C dangling bond with three Si neighbors and an added F atom near the 4H-SiC(11-20)/SiO2 interface, 0.9 Å from interface 2, 4H-SiC side / TASK (remark: one site in one model; a lower structure may be missing; the passivant doesn't stay bonded at the defect; the defect moves or rebonds away from this site; its rebonding leaves an atom further out short of a bond; its depth differs with its charge; the same calculation in HSE06 missed its lab check) / (-1/-2) charge transition level above the VBM of 4H-SiC 2.42 eV